Computed values

When Zr2GaP in P21/m is calculated with r2SCAN, the theoretical E$_g$ is 0.00 eV. When orthorhombic La$_2$ZrCu in Cmmm is calculated with r2SCAN, the formation energy from the elements is -0.01 eV/atom. We ran r2SCAN+rVV10 on tetragonal AgSn$_4$Se$_5$ in I4/m and found that its minimum Ag–Se interatomic distance is 2.91 Å and its minimum Sn–Se interatomic distance is 2.91 Å. When VW4Se10 in R3m is calculated with r2SCAN+rVV10, the net spin moment is 0.07 μB per atom. We ran r2SCAN on orthorhombic Mg$_2$ZnAl in Amm2 and found that its principal component of the electric field gradient at the zinc site is 4.61 ×10²¹ V/m², its EFG asymmetry parameter η at the Zn site is 0.41, its abs(C$_Q$) for Zn is 13.6 MHz, its highest Zn NQR frequency is 3.95 MHz, its principal component of the electric field gradient at the aluminum site is 2.06 ×10²¹ V/m² and its EFG asymmetry parameter η at the Al site is 0.30. We ran r2SCAN on HfCuIn2 in P4/mmm and found that its formation energy from the elements is -0.16 eV/atom. We ran r2SCAN on tetragonal HfNbMn$_2$ in I4/mmm and found that its Hf 5d PDOS at E$_F$ (states/eV/Hf atom) is 0.47, its Nb 4d PDOS at E$_F$ (states/eV/Nb atom) is 0.70 and its Mn 3d PDOS at E$_F$ (states/eV/Mn atom) is 0.25. When trigonal Ti$_3$Rh$_2$Zn in P$\bar{3}$m1 is calculated with r2SCAN, the ρ × λ (worst axis) is 11.9 ×10⁻¹⁶ Ω m².